Computed values

thermal ALD cycle Co2(CO)8 → purge → SiH3N(CH3)2 → purge for CoSi2 on the Si-terminated (111) surface of CoSi2, doses: 10 Pa for 2 s then 100 Pa for 10 s, with 5 s purges by a mean-field microkinetic model on optB88-vdW//rev-vdW-DF2 (worse than guessing on published processes) (remark: this model missed its lab check; growth from the precursor alone may be false; the model has no sink for the precursor's carbon, so any that stays limits growth; saturation is unsure, as dense layers rebuild the surface; self-limited growth, with solid C favoured) → net Co growth per cycle at 300 °C 0.56 atoms/nm², net Si growth per cycle at 300 °C 1.1 atoms/nm²